HSE06 gives S on O's site next to Ti on Hf's site in monoclinic HfO2 in P21/c (charge -1, spin 1/2, on the O site with 3 Hf at a mean 2.08 Å, about C1 symmetry, nucleus: Ti with 5 O at 1.91 to 2.20 Å and 1 S at 2.31 Å, part of the defect and with the most spin) (remark: transition-metal guests' couplings missed their lab check; the orbital term is left out, and may be large) a dipolar hyperfine constant T for ⁴⁷Ti (A∥ = a_iso + 2T) of 16.7 MHz.